First-principles data

With DFT-HSE06, we obtain for ZnSiO3 [R3c] a density of 5.608 g/cm3, a mean nearest-neighbor separation of 1.817 Å, a lattice constant a of 4.847 Å, a lattice constant c of 12.35 Å and an avg. distance from Si to its 6 NNs of 1.801 Å. Measurements on ZnSiO3 (amorphous) find a density of 3.86 g/cm³ (glass).
Calculations on ScGaIn₆Al₂N₁₀ [C2] with DFT-HSE06 yield a density of 6.009 g/cm3, a mean nearest-neighbor separation of 2.053 Å, a lattice constant a of 4.812 Å, a b lattice parameter of 23.81 Å, a lattice constant c of 4.812 Å and a conventional unit cell angle β of 90.02 °.